DFT results

With PBEsol on HSE06 geometries, we obtain for the aluminum–fluorine complex (AlHf–FO) in orthorhombic HfO2 (Pca21) (charge -1, spin 1/2, on the O site with 3 Hf at a mean 2.10 Å, about C1 symmetry, nucleus: Hf with 7 O at 2.06 to 2.27 Å, 3.46 Å from the atom with the most spin) (remark: this charge is never the stable one; the electron may be partly the host's own) a spin-up minus spin-down electron count in the atom's Voronoi cell of 0.071 electrons.

Calculations on the boron–carbon complex (BSi–CSi) in 4H-SiC (P63mc) (4H polytype, charge 0, spin 1/2, on the quasi-cubic site of Si and the quasi-cubic site of Si, about C1 symmetry, nucleus: Si with 4 C at 1.88 to 1.92 Å, 4.31 Å from the atom with the most spin) with DD-PBE0 on HSE06 geometries yield a spin-up minus spin-down electron count in the atom's Voronoi cell of 0.013 electrons.

Calculations on a chromium interstitial defect (Cr(i)) in Ge (at the measured lattice, charge +1, spin 5/2, about Td symmetry, nucleus: Ge with 4 Ge at 2.43 to 2.51 Å and 1 Cr at 2.58 Å, 2.58 Å from the atom with the most spin, mean of 4 alike) with r²SCAN on HSE06 geometries yield a spin-up minus spin-down electron count in the atom's Voronoi cell of 0.060 electrons.

Calculations on vanadium at the zirconium position in monoclinic ZrO2 (charge -1, spin 1, about C1 symmetry, nucleus: Zr with 7 O at 2.08 to 2.27 Å, 3.42 Å from the atom with the most spin) with HSE06 yield a spin-up minus spin-down electron count in the atom's Voronoi cell of 0.002 electrons, a local s-channel spin population (PAW-sphere projection) of 0.001 electrons and a d-orbital spin population in the atom's PAW sphere of 0.001 electrons.